First-principles data

RPBE//PBE0-D3(BJ) run on the gas-phase reaction CF2C(OH)CHC(CF3)OH → CF2CCHC(CF3)O + H2O (remark: not checked against measurements) finished: ΔrH(298 K) = 80.1 kJ mol⁻¹